[DFT (LDA)] a bilayer of GaSe-type In2SSe (Se-In-In-S from the bottom) on GaSe-type In2SSe (S-In-In-Se from the bottom) sliding from AbbA BccB to AbbA CaaC stacking, sites lettered from the bottom, anions in capitals (remark: not checked against measurements): shear-type domain boundary energy (Frenkel-Kontorova) = 0.663 eV/nm, Frenkel-Kontorova tensile soliton energy = 1.112 eV/nm, tensile domain wall width (Frenkel-Kontorova model) = 5.82 nm
[DFT-HSE06] GaN (gallium mononitride), complex of Li at the Ga position and an interstitial H atom (Li_Ga–H_i), charge +1, spin 1, about Cs symmetry, nucleus: N with 3 Ga at 1.95 to 1.99 Å and 1 Li at 2.05 Å, with the most spin, mean of 2 alike: PAW-sphere p spin population of the atom = 0.495 electrons
[DFT-r2SCAN] a-GaZnO (Ga:Zn = 1:1), O atom (bonded to 3 Ga at 1.84 to 1.93 Å), non-defective cell, melt-quench realization 4 (remark: such values missed their lab check; a learned potential made the glass): oxygen-17 quadrupolar coupling C_Q = 6.05 MHz, electric-field-gradient (EFG) asymmetry η = 0.20
[r²SCAN ΔSCF on r²SCAN+rVV10 geometries] hydroxylated wurtzite ZnO(0001) (5.6 bridging OH/nm²), surface Zn atom (bonded to 3 O, and to Cl of the adsorbate; 1.3 Å below the adsorbate-free surface's top heavy atom; one of 2 alike) beside reacted TaCl5 (split into Cl4Ta (on O and Zn) and Cl (on Zn)), surface coverage 0.92 nm⁻² (remark: its lab check passed, but had no case like this; the slab has an unscreened polarization field; other products may be lower): relaxation contribution to the Zn 2p3/2 chemical shift with respect to the substrate peak = 0.02 eV
[rev-vdW-DF2] otherwise H-passivated (110) surface of Si, band of the antisymmetric Ga-C stretch of CH3 bonded to Ga (one mode per cell) at the reacting site after the step Ga(CH3)3(g) → Ga(CH3)2* + CH3* (at two bonded surface atoms (bare Si and bare Si)), 1.3 nm² surface cell (remark: not checked against measurements; the product may have lower forms): IIR per cell (E ⊥ surface) = 0.1 km/mol
[TASK] O interstitial near the SiO2/4H-SiC(11-20) interface, 1.1 Å into the 4H-SiC from interface 2, bonded to 2 Si at charge 0, bonded to 2 Si at charge -2 (remark: one site in one model; its rebonding leaves an atom further out short of a bond; the defect moves or rebonds away from this site; not converged with the cell's size; its depth differs with its charge; the same calculation in HSE06 missed its lab check): spacing of the (q/q−1) and (q+1/q) charge transition levels, U_eff = ε(q/q−1) − ε(q+1/q), at q = -1 = 0.81 eV
[rev-vdW-DF2 on r²SCAN+rVV10 geometries] amorphous SiO_x (x = 1.5) in a supercell of composition Si44O66, reaction Si-O + NH3 → Si-NH2 + H-O of one molecule with one Si-O bond, representative scissile bond of 1.63 Å, attacked Si center 4-fold coordinated by O, departing O 2-fold by Si with a bond angle of 156° (remark: barely checked against measurements; the glass is a bond-switching model; probably about 0.2 eV too low, to judge by coupled cluster on molecules): energy of the activated complex relative to the free gas and the bare glass = 1.59 eV, activation barrier ΔE‡ referenced to the molecule's most stable precursor state at the bond = 1.87 eV
[DFT-r2SCAN] amorphous phase of In-Ga-Zn-O with 1:3:2 cation stoichiometry, Ga atom (with a share of the trapped electrons; neighbours O at 1.92, 1.93 and 1.94 Å; nearest metal Zn at 2.56 Å; 1.55 Å from the defect) at an O vacancy (charge 0; the missing O was bonded to 2 Ga and 2 Zn; nearest metals Zn at 1.5 Å, Ga at 1.5 Å, Zn at 2.3 Å, Ga at 2.3 Å and Ga at 3.5 Å) (remark: such values missed their lab check; a learned potential made the glass): gallium-71 quadrupolar coupling C_Q = -16.9 MHz, electric-field-gradient (EFG) asymmetry η = 0.79
[DFT-r2SCAN] tungsten substituting for molybdenum at the (211) twin boundary in C11b MoSi2, lowest-energy site, one solute atom per 0.85 nm²: d_min(W-Si) at the W solute = 2.49 angstrom, d_min(W-Mo) at the W solute = 3.13 angstrom, Bader charge of solute W = 0.12 e, V_Vor(W solute) = 14.1 Å³
[r²SCAN+rVV10] wurtzite-phase Al0.67Sc0.33N(0001) layer between two tungsten (110) contacts held at the same potential, 8 cation planes thick, ordered alloy with zigzag chains of the rarer cation, bcc W strained to fit the film, abrupt single-domain model, with 1/3 N added for each outermost cation at its top interface, polarized toward the top interface (remark: not checked against measurements): out-of-plane electric field in the film (negative when opposite to the polarization) = 3.7 MV/cm
[r²SCAN+rVV10] OH-terminated α-cristobalite SiO2(101) with 4.9 OH nm⁻² as single silanols, reaction O-InMe2* + glycol → O-InMe(OCH2CH2OH)* + CH4 (co-reactant's ligand exchange; following O-H* + InMe3 → O-InMe2* + CH4; the grafted In is bonded to one O and one OH of the surface), cell area 1.63 nm² (remark: charges from the smooth valence density): net charge on the reacting In atom from Bader analysis of the transition state = 1.62 e, net charge on the reacting C atom from Bader analysis of the transition state = -0.41 e
[r²SCAN on HSE06 geometries] 4H-carborundum (P63mc, hexagonal), complex of Be at the Si position and an interstitial F atom (Be_Si–F_i), 4H polytype, charge 0, spin 1/2, on the hexagonal site of Si, about Cs symmetry, nucleus: Si with 4 C at 1.84 to 1.89 Å, 1.84 Å from the atom with the most spin: atomic spin population (Voronoi partitioning) = 0.006 electrons
[DFT-r2SCAN] amorphous phase of In-Ga-Zn-O with 1:3:6 cation stoichiometry, O atom (bonded to 2 Ga and 1 Zn; to 1 Ga and 2 Zn without the defect; 2.42 Å from the defect) at interstitial H (charge -1; as H on metal; nearest metals Zn at 1.6 Å, Zn at 1.7 Å, Zn at 2.9 Å, Zn at 3.1 Å and Zn at 3.2 Å) (remark: not checked against measurements; a learned potential made the glass; usually not the lowest form at this charge; includes a lasting rearrangement of the glass; without the cell's charged background, about 0.2 eV higher per unit of positive charge; with the core hole its sign may differ): initial-state O 1s core-level binding energy shift relative to the O average in the defect-free film = -0.17 eV, defect-induced initial-state shift in the O 1s binding energy of the same atom = -0.36 eV
[DFT-r2SCAN] amorphous In-Ga-Zn oxide (In:Ga:Zn = 1:4:1), Zn atom (bonded to 5 O; to 4 O without the defect; 3.08 Å from the defect) at an O vacancy with one H 2.6 Å away (charge -1; as H on metal; the missing O was bonded to 1 In and 2 Ga; the metals nearest to the vacant site are Ga at 1.4 Å, In at 1.9 Å, Ga at 2.1 Å, Zn at 3.1 Å and Ga at 3.4 Å) (remark: such values missed their lab check; a learned potential made the glass; metals trap two of the electrons, and in HSE06 such forms are almost never as stable as charge +1): ⁶⁷Zn NMR quadrupolar coupling parameter C_Q = 15.5 MHz, electric-field-gradient (EFG) asymmetry η = 0.78
[RPBE ΔSCF on r²SCAN+rVV10 geometries] O-covered W(110) (0.50 ML, threefold sites, 2×1), F atom (bonded to 3 W of the surface) of reacted MoF6 (split into F5Mo (on O and W) and F (on W)), surface coverage 0.88 nm⁻² (remark: not checked against measurements; other products may be lower): F 1s binding energy shift relative to F bonded to Mo in gas-phase MoF6 (work function of the adsorbate-free surface added) = -3.29 eV
[r²SCAN+rVV10//rev-vdW-DF2] aluminum-assisted abstraction MoF6* + Al* → MoF5* + AlF* on Mo(321) precovered with 5.4 Al per nm², supercell area of 1.11 nm² (remark: the same calculation in rev-vdW-DF2 missed its lab check on clean surfaces' barriers; a lower minimum lies just before the saddle; further bonds break past the saddle): activation barrier from reactants adsorbed at infinite separation = 0.40 eV